DFT results

With r2SCAN meta-GGA, we obtain for Ir at the bcc Mo Σ9 (221)[1-10] symmetric tilt GB (solute on the Mo site 2.2 Å away from the interface plane, boundary area of 0.89 nm² per solute atom) (remark: this method missed its lab check) a segregation energy from a substitutional site in bulk Mo (negative if bound) of -0.63 eV.